[HSE06] CsRhSe2(11-20) surface (space group P-3m1, no. 164), 9.7 Å slab: calculated minimum direct band gap = 1.131 eV
[HSEsol] ClCsHORb(010) surface (space group Cm, no. 8), 12.9 Å slab: calculated minimum direct band gap = 3.498 eV
[PBEsol] SrCrO4 (strontium chromate(VI)) (space group I41/a, no. 88), (001) facet, 12.3 Å slab: calculated minimum direct band gap = 2.355 eV
[PBEsol] CaF4Mg, film with its surfaces parallel to the (001) planes, thickness ≈ 8 Å, indices referred to the ordered cell, Br substituted for the outermost F: calculated minimum direct band gap = 4.511 eV
[HSE06+D3] Br6SnZr (space group C2/m, no. 12): calculated minimum direct band gap = 2.696 eV
[HSE06@PBE] Al2PN (space group Cm), (010) surface, 15.6 Å film: calculated minimum direct band gap = 3.433 eV
[HSE06] Na2LiCoH6, (110) film, about 7 Å thick: calculated minimum direct band gap = 3.967 eV
[HSE12] LaPbO2Cl (space group P21/m), (001) surface, 15.8 Å film: calculated minimum direct band gap = 4.465 eV
[HISS] PbSSeSn (space group Pm, no. 6), atomically thin sheet, 2-layer slab: calculated minimum direct band gap = 0.776 eV
[HSEsol] K4NaAt5 (space group R-3m): calculated minimum direct band gap = 3.595 eV, hole effective mass (harmonic mean over directions) = 0.978 m0
[HSE06] Ge2MoO6(001) surface (space group C2/c, no. 15), 5.3 Å slab: calculated minimum direct band gap = 2.959 eV, largest on-site spin moment = 0.000 μ_B
[HSE03+SOC] CsLiPbSe2 (space group C2/m, no. 12): calculated minimum direct band gap = 1.910 eV, hole effective mass (harmonic mean over directions) = 1.495 m0